Ta2OsIr2NiZn2 [No. 5] | DFT-PBEsol | average DOS within approximately ±0.4 eV of the Fermi level: 0.441 states/eV per atom
WCr3P6Sb2 [No. 8] | OFR2 (remark: doubtful: the average over energy may be far from the value at the Fermi level itself, and can even change the other way) | average DOS within approximately ±0.4 eV of the Fermi level: 0.340 states/eV per atom
HfZr5C3N3 [No. 8], under biaxial strain of -3.6% in the (001) plane, other dimensions fixed | DFT-r2SCAN | average DOS within approximately ±0.4 eV of the Fermi level: 0.263 states/eV per atom | strain energy per atom: 65.61 meV per atom | direction-averaged in-plane stress σip (positive for tension): -25.34 GPa
Au4SnGeSb2 [No. 74], Imma ordered phase, 62% dissimilar pairs | DFT-PBEsol | average DOS within approximately ±0.4 eV of the Fermi level: 0.422 states/eV per atom | maximum zone-centre phonon frequency ω_max of the modelled cell: 148.0 cm⁻¹
Cu2PdAuSn2 [No. 129] | HSEsol | average DOS within approximately ±0.4 eV of the Fermi level: 0.273 states/eV per atom
NiPdAuZn3 [No. 139], (110) in-plane biaxial strain of +0.75% | DFT-PBEsol | average DOS within approximately ±0.4 eV of the Fermi level: 0.314 states/eV per atom | strain energy per atom: 0.900 meV per atom | direction-averaged in-plane stress σip (positive for tension): 1.526 GPa
MnGa2SbO8 [Cmmm] | DFT-r2SCAN | average DOS within approximately ±0.4 eV of the Fermi level: 0.264 states/eV per atom | DOS spin polarization near EF: 73.76 % | highest spin moment of any atom: 2.432 Bohr magnetons
Cr2NiZn [No. 123] | DFT-r2SCAN | average DOS within approximately ±0.4 eV of the Fermi level: 0.762 states/eV per atom | Voigt–Reuss–Hill shear modulus: 53.54 GPa | VRH-averaged elastic modulus E: 140.1 GPa | maximum zone-centre phonon frequency ω_max of the modelled cell: 275.2 cm⁻¹ | highest spin moment of any atom: 2.916 Bohr magnetons | M_orb for the most magnetic atomic species: -0.007 Bohr magnetons